Calculated properties

Within DFT (PBEsol), CuAuIn4 in P4/mmm is found to have a resistivity ρ at 300 K of 7 μΩ cm.
Within SevenNet-0 (machine-learned potential), monoclinic Ge1 Li4 N6 Sn1 Sr3 in Cm (remark: doubtful: the cell and its end members may not have kept one structure) is found to have a Li4Sr3Ge2N6–Li4Sr3Sn2N6 mixing energy (C2/m endmembers as reference) of 2.096 meV per atom.
Within r²SCAN+SOC, hexagonal WPt5 intermetallic in P-62m is found to have a mean density of states in a window of roughly ±0.2 eV centred on EF of 0.997 states/eV per atom.
Within hybrid DFT (HSE06), rhombohedral B2 Cd1 O6 Si1 in R-3 (constrained to the CdB2GeO6 lattice) is found to have a calculated direct gap Eg,dir of 5.731 eV.